Ca6FeN5 (P63/mcm), neutral N interstitial, 24-atom cell by HSE => average DOS within approximately ±0.4 eV of the Fermi level 0.137 states/eV per atom, spin polarization near the Fermi level 99.99 %, total magnetization of the cell 5 μB, maximum site-projected spin moment 2.198 μB